DFT results

formula & case & theory & remark & energy cost of moving the O atom from the film into the electrode [eV] \\
\hline
a shorted capacitor of polar (Pca21) Hf0.5Zr0.5O2 (001) between Zr-ended ZrB2(0001) electrodes & 8 cation planes thick, ordered alloy, AlB2-type ZrB2 strained to fit the film, abrupt single-domain model, polarization counted from cubic fluorite, polarized from bottom to top, with one O moved from the film's outermost layer into the electrode at the bottom interface, one per 79 Å², neutral cell & r2SCAN+rVV10 & this method missed its lab check; the film became distorted at an interface & 7.97 \\
polar orthorhombic ZrO2(001) thin film (space group Pca2_1) with silicon-terminated WSi2(001) top and bottom electrodes shorted together & 8 cation planes thick, tetragonal WSi2 strained to fit the film, abrupt single-domain model, polarization counted from cubic fluorite, polarized from bottom to top, with one O moved from the film's outermost layer into the electrode at the bottom interface, one per 53 Å², neutral cell & r2SCAN+rVV10 & this method missed its lab check & 3.78 \\
orthorhombic (Pca2_1) Hf0.5Zr0.5O2(001) ferroelectric capacitor with Nb(110) electrodes at zero bias & 8 cation planes thick, ordered alloy, bcc Nb strained to fit the film, abrupt single-domain model, polarization counted from cubic fluorite, polarized from bottom to top, with one O moved from the film's outermost layer into the electrode at the bottom interface, one per 79 Å², neutral cell & PBEsol with a finer k-mesh on r2SCAN+rVV10 geometries & the same calculation in r2SCAN+rVV10 missed its lab check & 0.90 \\
polar orthorhombic HfO2(001) thin film (space group Pca2_1) with silicon-terminated MoSi2(001) top and bottom electrodes shorted together & 8 cation planes thick, tetragonal MoSi2 strained to fit the film, abrupt single-domain model, polarization counted from cubic fluorite, polarized from bottom to top, with one O moved from the film's outermost layer into the electrode at the top interface, one per 52 Å², neutral cell & LDA on r2SCAN+rVV10 geometries & the same calculation in r2SCAN+rVV10 missed its lab check & 4.01 \\